Formula  Space group  System  Functional  Mean distance to the nearest neighbour [Å]  Distance between the film's outermost nuclei [Å]  Shortest distance between two atoms [Å]
LaZn2GaGe(010)  Imm2, orthorhombic  4.3 Å film  r2SCAN  2.686  2.701  2.539